At the r²SCAN+rVV10 level, a polar Pca2_1 HfO₂(001) slab between the O faces of two IrO₂(100) electrodes shorted together (8 cation planes thick, rutile IrO2 strained to fit the film, abrupt single-domain model, polarization counted from cubic fluorite, polarized from bottom to top, with one O moved from the film's outermost layer into the electrode at the bottom interface, one per 79 Å², neutral cell) (remark: not checked against measurements; the electrode is strained by up to 5.1%; the film became distorted at an interface) shows a distance from the emptied site to the nearest O (after relaxation) of 1.90 Å, a distance from the emptied site to the nearest Hf (after relaxation) of 2.09 Å, a distance from the moved O to the nearest O (after relaxation) of 1.43 Å and a distance from the moved O to the nearest Ir (after relaxation) of 1.90 Å.